First-principles data

When the (110) face of NbK<sub>2</sub>O<sub>3</sub>Cl (#107) is calculated with r2SCAN, the surface energy σ is 0.56 J/m^2.
When the (01-15) face of AcSi<sub>3</sub> (#166) is calculated with r2SCAN, the surface energy σ is 0.45 J/m^2.